{"formula": "TiCoBi", "sg": "F-43m", "case": "(110) surface, 10.5 Å film", "xc": "LAK", "electron affinity [eV]": 3.87}
{"formula": "NaCrSe2", "sg": "R-3m, no. 166", "experimental value": "ordered moment 2.36 μB (for Cr, powder neutron diffraction)", "xc": "mBJ", "largest spin moment on one atom [μB]": 2.854}